Computed values

Within r2SCAN+rVV10, an antiparallel bilayer of CdI2-type ZnCl2 on GaS with its upper layer shifted 7/12 of the cell's long diagonal from AbbA AcB stacking (stacking letters from the bottom up, uppercase anions and lowercase cations, common strained lattice, AbbA BaC at a shift of 1/3) (remark: not checked against measurements) is found to have a ΔE_stack w.r.t. AbbA BaC of 7.84 meV per unit cell, a d_int (distance between the layers' facing atomic planes) of 3.209 Å and an electrostatic potential step Δφ across the slab (vacuum above minus below) of 73.2 mV. Within optB86b-vdW, the AbbA CbA structure of the antiparallel (AP) bilayer with CdCl₂ above GaSe (stacking sequence read from the bottom up, capital letters denote anions, lattice-matched by strain) (remark: not checked against measurements; sensitive to the choice of valence shells) is found to have a ΔE_stack w.r.t. AbbA BaC of -1.32 meV per unit cell and a d_int (distance between the layers' facing atomic planes) of 3.094 Å.